We ran DFT-PBEsol on the band of the Si-O stretch of OH bonded to Si (mixed with the motion of the slab's own bonds; bend of OH bonded to Si; 5 modes per cell) at the reacting site before the step O-H* + HfCl4 → O-HfCl3* + HCl on a-SiO<sub>2</sub> (4.1 OH/nm²) (simulation cell of 1.5 nm²) (remark: such values missed their lab check in r2SCAN+rVV10; one small patch, and a learned potential made the glass) and found that its harmonic wavenumber (intensity-weighted mean) is 954 cm-1.